MoBr2Cl3 [P-1] by an independent-particle absorption spectrum (r2SCAN+U+rVV10) -> maximum theoretical power conversion efficiency (PCE) of a solar absorber layer 30 nm thick 5.5 %
RbMoBr₃Cl₃ [#8] by an independent-particle absorption spectrum (r2SCAN+U+rVV10) -> maximum theoretical power conversion efficiency (PCE) of a solar absorber layer 30 nm thick 9.8 %